We ran r2SCAN meta-GGA on a sheet of ReSSe and found that its density of states within about 0.2 eV of the Fermi level is 0.558 states/eV per atom.
When D022 TaAl3 is calculated with r2SCAN meta-GGA, the density of states within about 0.2 eV of the Fermi level is 0.138 states/eV per atom.
When TiCrC2 [R-3m] (-3.6% uniaxial strain along [0001], other dimensions held) is calculated with DFT (PBEsol), the density of states within about 0.2 eV of the Fermi level is 0.527 states/eV per atom, the mean Fermi velocity is 2.864 10⁵ m/s, the energy relative to the unstrained cell is 21.88 meV/atom and the uniaxial stress, positive in tension is -22.13 GPa.
We ran PBE+D3(BJ) on ZnSiAsSb [R3m] (under biaxial strain of +1% in the (0001) plane, other dimensions fixed) and found that its density of states within about 0.2 eV of the Fermi level is 0.325 states/eV per atom and its mean Fermi velocity is 4.314 10⁵ m/s.